Calculated properties

Q: What does r2SCAN on HSE06 geometries give for a pair made of Y at the Al position and an O self-interstitial (Y(Al)–O(i)) in sapphire (alumina) (charge -1, spin 1/2, about C1 symmetry, nucleus: O with 3 Al at 1.79 to 1.90 Å and 1 Y at 2.11 Å, 3.86 Å from the atom with the most spin) (remark: this charge is never the stable one; in a test radical the isotropic part was over 25% off the all-electron value)?
A: The isotropic ¹⁷O hyperfine coupling a is -13.1 MHz and the axial ¹⁷O hyperfine coupling b (A∥ = a + 2b) is -6.52 MHz.

Q: What does PBEsol on HSE06 geometries give for a pair made of Cu at the Zn position and Sn at the Zn position (Cu(Zn)–Sn(Zn)) in zinc oxide (ZnO) (charge +2, spin 1/2, about C1 symmetry, nucleus: O with 1 Cu at 1.90 Å and 3 Zn at 1.97 to 2.00 Å, 1.9 Å from the atom with the most spin)?
A: The isotropic ¹⁷O hyperfine coupling a is -6.52 MHz, the axial ¹⁷O hyperfine coupling b (A∥ = a + 2b) is -14.0 MHz, the quadrupole coupling eQVzz/h of ¹⁷O is -1.61 MHz and the net spin on the atom (in its Voronoi cell) is 0.084 electrons.

Q: What does r2SCAN on HSE06 geometries give for Ga on Hf's site next to a vacancy of O in HfZrO4 in Pc (polar orthorhombic phase, Hf and Zr in alternate (001) planes, charge -2, spin 1/2, on the O site with 2 Hf and 1 Zr at a mean 2.11 Å, about C1 symmetry, nucleus: O with 2 Hf at 2.11 to 2.25 Å and 2 Zr at 2.16 to 2.20 Å, 2.2 Å from the atom with the most spin) (remark: in a test radical the isotropic part was over 25% off the all-electron value)?
A: The isotropic ¹⁷O hyperfine coupling a is -11.4 MHz and the axial ¹⁷O hyperfine coupling b (A∥ = a + 2b) is -5.33 MHz.

Q: What does hybrid DFT (HSE06) give for Li on Mg's site next to Sc on Mg's site in MgO in Fm-3m (charge +1, spin 1/2, about Cs symmetry, nucleus: O with 1 Sc at 2.06 Å, 4 Mg at 2.09 to 2.14 Å and 1 Li at 2.22 Å, 3.01 Å from the atom with the most spin, mean of 2 alike) (remark: HSE06, which gave the structure, may spread the hole too far)?
A: The isotropic ¹⁷O hyperfine coupling a is -1.16 MHz, the axial ¹⁷O hyperfine coupling b (A∥ = a + 2b) is -3.49 MHz, the quadrupole coupling eQVzz/h of ¹⁷O is -0.77 MHz, the field-gradient asymmetry η is 0.35, the net spin on the atom (in its Voronoi cell) is 0.019 electrons and the net p spin on the atom (in its PAW sphere) is 0.017 electrons.